Compound & Space group & Method & Electronic DOS in a window of about ±0.4 eV centered on the Fermi energy [states/eV per atom] \\
\hline
Ni2W & P6/mmm & r²SCAN+rVV10 & 0.971 \\